DFT results

Calculations on Hf on Zr's site next to Ti on Zr's site in monoclinic ZrO2 [P21/c] (charge -2, spin 1, about C1 symmetry, nucleus: Ti with 7 O at 2.15 to 2.34 Å, part of the defect and with the most spin) with HSE (remark: transition-metal guests' couplings missed their lab check; much of the isotropic part may be the PAW potential's error; the orbital term is left out, and may be large) yield a smallest-magnitude principal value of the ⁴⁷Ti hyperfine tensor of 34.0 MHz, a ⁴⁷Ti hyperfine matrix eigenvalue with the second-largest absolute value of 40.3 MHz, a largest-magnitude principal value of the ⁴⁷Ti hyperfine tensor of 45.0 MHz and an a_iso^core(⁴⁷Ti) of 49.0 MHz. With HSE, we obtain for a Mn dopant on a Ti site in rutile O₂Ti (charge -2, spin 5/2, about D2h symmetry, nucleus: Ti with 6 O at 1.87 to 1.99 Å, 3.56 Å from the atom with the most spin, mean of 4 alike) (remark: hardly checked against measurements for such a metal) a smallest-magnitude principal value of the ⁴⁷Ti hyperfine tensor of 0.00 MHz, a ⁴⁷Ti hyperfine matrix eigenvalue with the second-largest absolute value of 0.30 MHz, a largest-magnitude principal value of the ⁴⁷Ti hyperfine tensor of 0.52 MHz and an a_iso^core(⁴⁷Ti) of 0.35 MHz. With HSE, we obtain for a Sc dopant on a Mg site neighboring a Ti dopant on a Mg site in B1 MgO (charge 0, spin 3/2, about C2v symmetry, nucleus: Ti with 6 O at 2.17 to 2.23 Å, part of the defect and with the most spin) (remark: transition-metal guests' couplings missed their lab check; much of the isotropic part may be the PAW potential's error; the orbital term is left out, and may be large) a smallest-magnitude principal value of the ⁴⁷Ti hyperfine tensor of 21.1 MHz, a ⁴⁷Ti hyperfine matrix eigenvalue with the second-largest absolute value of 25.5 MHz, a largest-magnitude principal value of the ⁴⁷Ti hyperfine tensor of 27.3 MHz and an a_iso^core(⁴⁷Ti) of 35.6 MHz. With HSE, we obtain for Ti on Hf's site next to interstitial Li in monoclinic HfO2 [P21/c] (charge 0, spin 1/2, about C1 symmetry, nucleus: Ti with 7 O at 2.02 to 2.41 Å and 1 Li at 2.31 Å, part of the defect and with the most spin) (remark: transition-metal guests' couplings missed their lab check; much of the isotropic part may be the PAW potential's error; the orbital term is left out, and may be large) a smallest-magnitude principal value of the ⁴⁷Ti hyperfine tensor of 9.76 MHz, a ⁴⁷Ti hyperfine matrix eigenvalue with the second-largest absolute value of 47.2 MHz, a largest-magnitude principal value of the ⁴⁷Ti hyperfine tensor of 70.1 MHz and an a_iso^core(⁴⁷Ti) of 60.2 MHz.